First-principles data

## Al$_{2}$S$_{2}$Se [No. 109]
PET-MAD-S 1.6 (machine-learned potential) results
mean atomic volume: 24.6 Å³/atom

## SrCaAl$_{4}$Pt$_{2}$Pb$_{2}$ [No. 38]
N12 results
mean atomic volume: 21.9 Å³/atom

## ordered In$_{0.2}$Al$_{0.8}$N [No. 44], -3% biaxial (001) strain at constant perpendicular cell length
r²SCAN results
strain energy E$_{s}$: 30.39 meV atom⁻¹
average in-plane stress (tensile positive): -14.85 GPa

## SnGe$_{5}$Se$_{5}$Te [No. 156], pressure: 0.5 GPa
HSE06 results
mean atomic volume: 24.4 Å³/atom

## ordered Ba$_{0.25}$Sr$_{0.75}$O [No. 221], -1% (001) biaxial strain
r²SCAN results
lowest optical phonon frequency at Γ (imaginary shown as negative): 69.46 cm^-1

## NbPt [No. 123], using the NbRh cell parameters
r²SCAN results
mean NN distance: 2.786 Å
mean bond length between the Pt site and its 12 nearest neighbours: 2.808 Å

## RbCaSbI$_{6}$ [No. 149]
RS-DDH results
calculated band gap: 3.96 eV

## MnTiF6 [Fm-3m]
HSE06 results
calculated band gap: 3.98 eV

## Ga$_{2}$AlAs$_{3}$ [No. 25]
PBEsol results
remark: without LO-TO splitting
highest phonon wavenumber at q = 0 (without LO–TO splitting): 365 cm^-1

## W$_{2}$OF$_{8}$ [No. 12], +3.6% biaxial (001) strain at constant perpendicular cell length
r2SCAN+rVV10 results
mean NN distance: 1.883 Å
first-shell F bond distance (max.): 2.090 Å

## Sc$_{3}$Cu$_{2}$Al [No. 123]
PET-OMat-S (machine-learned potential) results
Hill-averaged shear modulus G$_{H}$: 40.13 GPa
isotropic Young's modulus in the Voigt–Reuss–Hill (VRH) scheme: 103.6 GPa
elastic stiffness constant C$_{11}$: 114.7 GPa
elastic stiffness constant C$_{12}$: 62.86 GPa
elastic stiffness constant C$_{13}$: 70.86 GPa
elastic stiffness constant C$_{33}$: 104.7 GPa

## MgCd$_{5}$Te$_{6}$ [No. 146]
HSE06 results
calculated band gap: 1.82 eV